Simulation summary

Crystal & Space group & Case & Functional & Remark & Result \\
\hline
tetragonal PbF$_{2}$ & P4$_{2}$/mnm & at 2.5 GPa & PET-OMAD-S+D3(BJ) (machine-learned potential) & - & lowest optical phonon at the zone centre (negative if imaginary) -83.57 cm⁻¹ \\
Nb2Se3S & - & sheet, +1.5% biaxial strain in its plane & GGA-PBEsol & - & density of states within about 0.2 eV of the Fermi level 0.800 states/eV per atom; energy relative to the unstrained cell 5.385 meV/atom; mean in-plane stress, positive in tension 1.888 N/m \\
orthorhombic Na$_{3}$LiZn$_{2}$S$_{4}$ & Imm2 & at 5 GPa & GLLB-SC & - & mean electron effective mass 0.32 m_e \\
cubic HgSO$_{4}$ & F-43m & at 6 GPa & PBE+SOC & - & mean electron effective mass 0.51 m_e \\
monoclinic SnGeSeTe & Cm & - & SevenNet-l3i5 (machine-learned potential) & - & volume 28.4 Å³/atom \\
HfSSe & - & free-standing 2D crystal, +1.5% in-plane biaxial strain & rSCAN & doubtful & electron affinity 4.89 eV \\
orthorhombic VWO$_{5}$ & Pmn2$_{1}$ & - & MACE-MPA-0 (machine-learned potential) & - & shear modulus (Hill average) 54.26 GPa; Young's modulus (Hill average) 143.2 GPa; Poisson's ratio (Hill average) 0.319; longitudinal speed of sound in a polycrystal 6.085 km/s; transverse speed of sound in a polycrystal 3.134 km/s; elastic Debye temperature 438.6 K \\
Sr2HfSnO6 & I4/m & - & GGA-PBE & doubtful: it includes the strain energy of another functional's geometry & formation energy -2.81 eV/atom \\
trigonal MgSnN$_{2}$ & P3m1 & in the MgGeN$_{2}$ lattice & GGA-PBE & - & shear modulus (Hill average) 48.44 GPa; Young's modulus (Hill average) 135.4 GPa; elastic constant C11 316.5 GPa; elastic constant C12 195.9 GPa; elastic constant C13 161.0 GPa \\
tetragonal KBa$_{4}$Sb$_{3}$O & I4/mcm & +2% [001] uniaxial strain & GGA-PBE & - & energy relative to the unstrained cell 1.799 meV/atom; uniaxial stress, positive in tension 0.795 GPa \\
Sr6Co3NiO12 & P1 & - & PBE+U & - & volume 13.1 Å³/atom \\
In4AlSb5 & R3m & - & GGA-PBE & - & formation energy -0.12 eV/atom \\
TiSTe & - & free-standing 2D crystal, +0.75% in-plane uniaxial strain perpendicular to the shortest lattice vector & GGA-PBEsol & - & lattice constant a 3.408 Å; lattice constant b 6.133 Å; mean distance to the nearest neighbour 2.517 Å; height between the outermost atoms 3.763 Å; shortest distance from Ti to its first shell of neighbours 2.403 Å; longest distance from Ti to its first shell of neighbours 2.412 Å \\
HgZnTe2 & P-4m2 & - & GGA-PBEsol & - & volume 31.1 Å³/atom \\
tetragonal YPt$_{2}$SnP & P4/nmm & - & GGA-PBEsol & - & volume 19.2 Å³/atom \\
Sr3Zr2PbO9 & P4/mmm & - & DFT-LDA & - & computed band gap 1.22 eV \\